Simulation summary

## HfRuN2 (P-6m2, #187), on the lattice of HfZrN2
MS2 results
remark: doubtful
mean Fermi velocity ⟨v_F⟩: 2.427 10⁵ m/s

## LaIn3 (Pm-3m, #221)
DFT-PBE results
remark: doubtful
mean Fermi velocity ⟨v_F⟩: 5.912 10⁵ m/s

## CaSi2 (P6/mmm, #191), on the lattice of BaSi2
revPBE results
remark: doubtful
mean Fermi velocity ⟨v_F⟩: 7.479 10⁵ m/s

## YGaN2 (P4/mmm, #123), on the lattice of YInN2
DFT-PBE results
mean Fermi velocity ⟨v_F⟩: 3.237 10⁵ m/s
arithmetic mean of the Voigt and Reuss shear moduli: 73.79 GPa
Hill-averaged Young's modulus: 178.4 GPa
C11: 233.8 GPa
C12: 6.28 GPa
C13: 69.52 GPa